- wurtzite GaN in P63mc, interstitial Zn, charge +2, no free-carrier scattering, 1e20 defects/cm³, averaged over directions: PBEsol (partly with r2SCAN force constants) + T-matrix and Boltzmann transport (remark: the same calculation in r2SCAN missed its lab check on dopants that give free carriers; the defect's scattering is probably a little low) lattice thermal conductivity at room temperature with a boundary scattering length of 20 nm 13.7 W/(m K), lattice thermal conductivity at room temperature with a boundary scattering length of 100 nm 26.8 W/(m K), lattice thermal conductivity at room temperature with a boundary scattering length of 1000 nm 48.9 W/(m K)
- α-Ga<sub>2</sub>O<sub>3</sub> in R-3c, No. 167, Sn<sub>Ga</sub>, defect charge +1, conc. 1E20 cm-3, w/o free-carrier scattering, directional avg.: r2SCAN + T-matrix and Boltzmann transport (remark: this method missed its lab check on dopants that give free carriers) lattice thermal conductivity at room temperature with defect scattering from the mass difference only 15.7 W/(m K)
- C in Fd-3m, No. 227, Fe<sub>i</sub>, charge state -1, 1 unpaired electron, free-carrier scattering neglected, defect concentration 1 × 10²⁰ cm⁻³: PBEsol (partly with r2SCAN force constants) + T-matrix and Boltzmann transport (remark: the same calculation in r2SCAN missed its lab check on dopants that give free carriers; leaves out scattering by the defect's spin or reorientation; rough, as its spin state depends on the k-points; sensitive to a small gap between the defect's levels) lattice thermal conductivity at room temperature with a boundary scattering length of 20 nm 52.9 W/(m K), lattice thermal conductivity at room temperature with a boundary scattering length of 100 nm 109 W/(m K), lattice thermal conductivity at room temperature with a boundary scattering length of 1000 nm 159 W/(m K)
- BN in F-43m, No. 216, Mg<sub>B</sub>, defect conc. 1E20/cm3, q = +1, 2 unpaired e⁻, excl. free-carrier scattering: PBEsol (partly with r2SCAN force constants) + T-matrix and Boltzmann transport (remark: the same calculation in r2SCAN missed its lab check on dopants that give free carriers; the defect's scattering is probably a little low; leaves out scattering by the defect's spin or reorientation; rough, as its spin state depends on the k-points) lattice thermal conductivity at room temperature with a boundary scattering length of 20 nm 55.8 W/(m K), lattice thermal conductivity at room temperature with a boundary scattering length of 100 nm 131 W/(m K), lattice thermal conductivity at room temperature with a boundary scattering length of 1000 nm 228 W/(m K)